crystal & symmetry & case & method & remark & result \\
\hline
NaLuBi2O6 (sodium lutetium bismuth oxide) & R3 & - & BLYP & - & average electron effective mass 0.55 m0 \\
TiPt5P (titanium platinum phosphide) & P4/mmm & - & HSE06 & without LO-TO splitting & ω_max(Γ) 353 1/cm \\
Cu2TeCl6 & R-3 & - & rVV10 & - & cell volume per atom 24.3 Å³ per atom \\
SrCu3O4 (strontium copper oxide) & Cmmm & -0.5% uniaxial strain parallel to [010] & HSE06 & doubtful & total magnetic moment per atom 0.12 μB per atom \\